Calculated properties

At the AM05 level, TaSi3C2Ge2 (space group Cmm2) (remark: doubtful: it includes the strain energy of another functional's geometry) shows a formation energy from the elements of 0.33 eV atom⁻¹. At the r²SCAN level, wurtzite MgO (space group P63mc, no. 186) shows a formation energy from the elements of -2.86 eV atom⁻¹. Measurements on MgO (cubic, Fm-3m) find a formation enthalpy of -601 kJ/mol. At the rev-vdW-DF2 level, HfSSe (space group P3m1, no. 156) (biaxial ε∥ = -2.4%, (0001) plane) shows a minimum optical phonon frequency ω_min at the Γ point (imaginary modes negative) of 105.0 cm-1. At the GGA-PBE level, TaV2MoO6 (space group R3) (+0.5% uniaxial strain along [0001]) shows a V/N of 10.6 Å3/atom. According to GGA-PBEsol, AsAuCo (space group P-62m, no. 189) (pressurized to 7.5 GPa) has an a-axis lattice constant of 7.186 Å, a unit cell dimension c of 2.867 Å, a density of 12.85 g/cm³, an average nearest-neighbor distance of 2.515 Å, a longest Co–X distance (X = first-shell neighbor) of 2.867 Å and a volume change of -4.731 %. At the r²SCAN level, Cd2Mg2NiZn (space group F222, no. 22) (-1% axial strain in the [100] direction) shows an electronic density of states near the Fermi level (within about 0.4 eV) of 0.300 states/eV per atom, an energy difference ΔE with respect to the unstrained lattice of 0.343 meV per atom and an applied uniaxial stress (σ > 0 for tension) of -0.638 GPa. At the GGA-PBEsol level, Ge3Sn2C3 (space group P3m1) shows a density of 6.425 g/cm³, an average nearest-neighbor distance of 2.049 Å, an a-axis lattice constant of 2.970 Å, a unit cell dimension c of 16.63 Å and a mean first-shell distance at the Sn site of 2.772 Å. According to PET-OMAD-S+D3(BJ) (machine-learned potential), a free-standing 2D crystal of GaSb3Se4Te2 (remark: without LO-TO splitting) has a highest-frequency Γ mode without LO–TO splitting of 268 cm-1.